First-principles data

trigonal Zr2SnS2Se4 (P3m1, No. 156), under uniaxial strain of -1.2% in the [11-20] direction
functional: HISS
calculated minimum direct band gap: 1.894 eV

tetragonal ordered Sc0.5Ga0.25Al0.25N (P4/mmm, No. 123), biaxially strained by +2.4% in the (001) plane
functional: rev-vdW-DF2
calculated minimum direct band gap: 0.754 eV

monoclinic ordered Cd0.25Hg0.25Zn0.5Se (Cm, No. 8), under uniaxial strain of +2% in the [100] direction
functional: HLE17
calculated minimum direct band gap: 1.104 eV

KAlSe2 (R-3m)
functional: hybrid DFT (HSE06)
calculated minimum direct band gap: 3.054 eV